Simulation summary

tungsten aluminum carbide (W5Al2C3) in R-3m / HSE12s / mean atomic volume 13 Å³ per atom